Simulation summary

* bare NiSi(010), in the setting Pnma, whose b is the shortest axis, C atom (bonded to H and 2 C, and to Ni of the surface; one of 2 alike) of intact adsorbed benzene, coverage 0.89 per nm²: r²SCAN ΔSCF on r²SCAN+rVV10 geometries (remark: its lab check passed, but had no case like this; the thin slab distorts; the surface is metastable, as it has a lower form) C 1s core-electron binding energy (CEBE) from EF on a scale anchored to one measured line 284.47 eV
* bare (100) face of TiN, hexafluoroacetylacetone (enol) adsorbed, 1.16 nm² cell: transition-state theory on rev-vdW-DF2//r²SCAN+rVV10 (remark: not checked against measurements) Ea(molecular desorption, 250 °C) in the Arrhenius rate law 2.65 eV, 150 °C rate constant for desorption as the intact molecule, as log10(k/s⁻¹) -12.3, 250 °C rate constant for desorption as the intact molecule, as log10(k/s⁻¹) -6.2, 350 °C rate constant for desorption as the intact molecule, as log10(k/s⁻¹) -2.2, 450 °C rate constant for desorption as the intact molecule, as log10(k/s⁻¹) 0.8
* CH3N(CH3)CH2CNCH3(a) → CH3NCCH2(a) + N(CH3)2(a) at the Si-terminated CoSi2(111) surface: rev-vdW-DF2 r(C···N) of the scissile bond in the transition structure 2.23 Å, transition-state imaginary-mode wavenumber with immobile slab atoms, sign dropped 295 cm⁻¹, transition-state net Bader charge of the adsorbate -1.49 e, zero-point energy contribution to the forward activation barrier -0.11 eV
* epitaxial Ir strained to the in-plane lattice of Pt(111), 1 monolayer: r²SCAN+rVV10 (remark: the slab's magnetism may be an artefact) work function 5.75 eV, nearest-neighbour distance between first-layer atoms and substrate Pt atoms 2.70 Å, Bader partial charge per atom in the first layer 0.00 e, abs(μ_spin) per atom (Hirshfeld, top layer) 0.53 Bohr magnetons, d-band centre of the outermost atomic layer, referenced to the Fermi energy -2.05 eV
* amorphous phase of In-Ga-Zn-O with 3:2:1 cation stoichiometry, O atom (bonded to 3 In; 2.86 Å from the defect) at an O vacancy (charge +2; the missing O was bonded to 2 In and 1 Ga; nearest metals In at 2.2 Å, Ga at 2.3 Å, In at 2.6 Å, In at 3.0 Å and Ga at 3.4 Å): HSE06 on r²SCAN geometries (remark: such values missed their lab check; a learned potential made the glass) ¹⁷O quadrupole coupling constant (C_Q) 5.62 MHz
* the reaction dmap* + HI* → Hdmap* + I* on Ni(111), Hdmap: 1-dimethylamino-2-propanol, dmap: 1-dimethylamino-2-propoxide: harmonic transition-state theory on optB88-vdW//rev-vdW-DF2 (remark: the same calculation in rev-vdW-DF2 missed its lab check on barriers; the path may rise further; only an estimate, as no saddle converged) base-10 logarithm of the per-site forward rate constant in s⁻¹ at 200 °C and unit coverages 7.3, base-10 logarithm of the per-site forward rate constant in s⁻¹ at 300 °C and unit coverages 8.2, base-10 logarithm of the per-site forward rate constant in s⁻¹ at 400 °C and unit coverages 8.9, 300 °C reverse rate constant per site at unit coverages, log10(k/s⁻¹) -1.4
* Pt2Al3 (P-3m1): RPBE lattice parameter along the a axis 4.2645 Å, lattice parameter c 5.2654 Å; vs measured: a = 4.208, c = 5.172 Å (Ni2Al3 type)
* Y/Mo co-substituted rutile TiO2 (2 Y and 1 Mo per 8 f.u., each replacing one Ti), lowest arrangement found, stress-free, space group Imm2, the ideal rutile cell's axes a ≤ b, single domain at 0 K and fixed strain: LDA (remark: the same calculation in r2SCAN+rVV10 missed its lab check; the cell is polar, so this may be a frozen ferroelectric's response; undoped rutile TiO2 comes out much too soft) smallest eigenvalue of the static dielectric tensor 18.3, intermediate principal value of the static permittivity tensor 39.0, maximum principal static relative permittivity 58.5